AgCd2GaS4 (Pmn21), (110) surface by HSE06, as a correction to r2SCAN+rVV10 → ionisation energy (IE) of the most stable crystal face calculated with HSE06 6.44 eV, electron affinity χ calculated with HSE06 4.12 eV
Cu2AgAsS4(001) surface (#121) by r2SCAN meta-GGA (remark: may be polar) → γ_surf 0.57 J m⁻²
CrGaO3 (#15), neutral Ga vacancy (VGa), Ga-rich regime by r2SCAN meta-GGA → defect formation enthalpy ΔHf 5.99 eV
Pt3Ni2 (#2), interstitial F (F_i) by r2SCAN meta-GGA → F binding energy (one added atom) 0.18 eV, ΔV on adding one F atom 13.1 Å³, M_tot(host cell + one F atom) − M_tot(host cell) 0.89 μ_B
VSi (#62) by r2SCAN meta-GGA → D_calc 4.96 g/cm^3, cohesive energy per atom 5.12 eV per atom, DOS at the Fermi level 0.139 per eV per atom
Na4SeS (#123) by DD-RSH-CAM → calculated DD-RSH-CAM band gap 4.74 eV
GaInCu2Te4 (#82) by HSE06 hybrid DFT → Nv*K* for holes (HSE06) 1.7, HSE06 hole effective mass along the lightest direction 0.42 m_0, mh* in the heaviest direction (HSE06) 0.43 m_0, HSE06 minimum direct VB1–VB2 splitting near the VBM 0.01 eV, assured hole Fermi surface complexity factor (HSE06) 1.7, assured valence-band density of states effective mass at the HSE06 level 0.60 m_0
ZrMn2 (P63/mmc), (11-22) surface by r2SCAN meta-GGA → γ_surf 1.96 J m⁻²